Computed values

r2SCAN meta-GGA run on ordered GaSb0.5P0.5 (I-42d) finished: refractive indices for light polarised (across c) = 3.499, refractive indices for light polarised (along c) = 3.494
r2SCAN with spin–orbit coupling run on K3PtH5 (P4/mbm), electrons finished: Seebeck coefficient at 900 K (doping 1e+18 per cm³) = -754 μV/K, Seebeck coefficient at 900 K (doping 1e+19 per cm³) = -555 μV/K, Seebeck coefficient at 900 K (doping 1e+20 per cm³) = -357 μV/K, Seebeck coefficient at 900 K (doping 1e+21 per cm³) = -160 μV/K
PBEsol+U run on kotoite-type manganese orthoborate finished: static permittivity = 10.7
r2SCAN meta-GGA run on Sr4PtTi3O12 (P4/m) finished: rms displacement along one axis at 0 K (Sr) = 0.041 Å, rms displacement along one axis at 0 K (Pt) = 0.023 Å, rms displacement along one axis at 0 K (Ti) = 0.039 Å, rms displacement along one axis at 0 K (O) = 0.059 Å
r2SCAN meta-GGA run on olivine-type NaTbGeO4 finished: isochoric specific heat at 298 K = 0.426 J/(g K)
r2SCAN+U and HSE06 run on Cr(SO4)F (P-1) finished: static permittivity = 6.2
r2SCAN+U and HSE06 run on CaV2O(PO4)2 (Pnma) finished: strongest infrared line = 1052 cm-1, strongest infrared line's intensity = 1099 km/mol, total infrared intensity = 12108 km/mol, highest polar longitudinal frequency = 1261 cm-1
r2SCAN meta-GGA run on double perovskite Ca2InOsO6, 600 K finished: lattice thermal conductivity within one 100 nm grain (a) = 2.4 W/(m K), lattice thermal conductivity within one 100 nm grain (b) = 2.5 W/(m K), lattice thermal conductivity within one 100 nm grain (c) = 2.4 W/(m K)
r2SCAN with spin–orbit coupling run on GaSbS3 (Pnma), holes finished: Seebeck coefficient at 900 K (doping 1e+18 per cm³) = 777 μV/K, Seebeck coefficient at 900 K (doping 1e+19 per cm³) = 579 μV/K, Seebeck coefficient at 900 K (doping 1e+20 per cm³) = 381 μV/K, Seebeck coefficient at 900 K (doping 1e+21 per cm³) = 184 μV/K
HSE06 with spin–orbit coupling run on Ti2GeO6 (Ibam), electrons finished: Seebeck coefficient at 600 K (doping 1e+18 per cm³) = -746 μV/K, Seebeck coefficient at 600 K (doping 1e+19 per cm³) = -548 μV/K, Seebeck coefficient at 600 K (doping 1e+20 per cm³) = -353 μV/K, Seebeck coefficient at 600 K (doping 1e+21 per cm³) = -181 μV/K
r2SCAN+rVV10 run on NbSeBr3 (P2/c) (remark: without LO-TO splitting) finished: top optical phonon = 334 cm-1
r2SCAN with spin–orbit coupling run on CsNaTe (P4/nmm), electrons finished: highest power factor over relaxation time (with a coefficient of at least 100 microvolt per K, 300 K) = 2.2 ×10¹⁰ W/(m K² s), highest power factor over relaxation time (with a coefficient of at least 100 microvolt per K, 600 K) = 13 ×10¹⁰ W/(m K² s)